DFT results

DFT (PBE) predicts that tetragonal ordered Ba0.5Ca0.5NbO3 (P4/mmm) has a mean density of states in a window of roughly ±0.2 eV centred on EF of 0.235 states/eV per atom.
LAK gives trigonal Sn3Se4Te2 (P-3m1) a mean density of states in a window of roughly ±0.2 eV centred on EF of 0.182 states/eV per atom.
DFT (PBE) gives cubic Mn (Fm-3m) a mean density of states in a window of roughly ±0.2 eV centred on EF of 1.418 states/eV per atom and a Fermi velocity averaged over the Fermi surface of 4.163 10⁵ m/s.
DFT-LDA gives RuCo2Si6 (P-3m1) (-1% biaxial strain in the (11-20) plane) a mean density of states in a window of roughly ±0.2 eV centred on EF of 0.341 states/eV per atom and a direction-averaged in-plane stress σip (positive for tension) of -2.899 GPa.
DFT (PBE) gives cubic NiPt (Pm-3m) a mean density of states in a window of roughly ±0.2 eV centred on EF of 1.583 states/eV per atom and a Fermi velocity averaged over the Fermi surface of 3.365 10⁵ m/s.
PBE+D3(BJ) gives trigonal PbGeI6 (P312) a mean density of states in a window of roughly ±0.2 eV centred on EF of 0.780 states/eV per atom.
r2SCAN+rVV10 predicts that hexagonal ordered W0.8Mo0.2N (P-6m2) (+3% uniaxial strain along [0001]) has a mean density of states in a window of roughly ±0.2 eV centred on EF of 0.550 states/eV per atom.
DFT (PBEsol) gives monoclinic TaW7 (P2/m) (-2.25% uniaxial strain along [001]) a mean density of states in a window of roughly ±0.2 eV centred on EF of 0.399 states/eV per atom, an energy relative to the unstrained structure of 11.11 meV per atom and a σ (uniaxial, tension positive) of -9.263 GPa.